Computed values

RPBE gives PtNiSi2 (100) in Pmn21 (5.3 Å thick film) a density of states within about 0.2 eV of the Fermi level of 0.471 states/eV per atom.
GGA-PBE predicts that Al8C3N4 in R-3m has a density of states within about 0.4 eV of the Fermi level of 0.088 states/eV per atom.
PET-MAD-S 1.6 (machine-learned potential) predicts that rock-salt cadmium sulphide (110) in Fm-3m (17.2 Å thick film) has a surface energy of 0.80 J/m2.
GGA-PBE predicts that CsRbPtCl6 in F-43m has a mean electronic relative permittivity of 2.982, a long-wavelength refractive index (mean over directions) of 1.727 and a birefringence (extraordinary less ordinary index) of 0.000.
GGA-PBE predicts that CaLiAs (10-10) in P-62m (18.6 Å thick film) has an ionization energy of 2.96 eV.
r²SCAN predicts that palladium in Fd-3m has a lattice constant a of 7.244 Å, a density of 11.16 g/cm³, a mean distance to the nearest neighbour of 2.708 Å and a shortest distance between two atoms of 2.561 Å. Experiment gives Pd (Fm-3m) a density of 12 g/cm³ (at STP).
mBJ predicts that a Sb atom occupying a Si lattice site in α-cristobalite silica (dopant: Sb, 25%) has a calculated widest gap near the Fermi level of 2.833 eV and a calculated gap between filled and empty levels of 2.257 eV. In experiments on undoped SiO2 (phase not stated), the band gap is 9.0 eV (indirect).
PET-OMat-S (machine-learned potential) gives ordered ZnSe0.25S0.75 in P-43m a volume of 21.0 Å³/atom.
GGA-PBEsol gives TaVN2 (11-20) in P-6m2 (7.1 Å thick film) a surface energy of 3.29 J/m2.
SCAN gives the (001) facet of baddeleyite (zirconium dioxide) (10.4 Å thick film) (remark: doubtful: it includes the strain energy of another functional's geometry) a surface energy of 1.59 J/m2. Measurements on ZrO2 (monoclinic, P21/c) find a mean surface energy of 2.9 J/m² (surface enthalpy, hydrated surface, averaged over facets, calorimetry on nanoparticles).
GGA-PBEsol predicts that GaAlInB5N8 in Pm (remark: doubtful) has a hole mass (harmonic mean over directions) of 0.989 m_e.
GGA-PBEsol predicts that the neutral Ar interstitial in Cu2ZnGeTe4 in I-4 (biaxially strained by +0.8% in the (001) plane, cell of 40 atoms) (remark: doubtful: a reported test of magnetic order or of stability may not show what is said of it) has a largest shift of a host atom of 1.444 Å.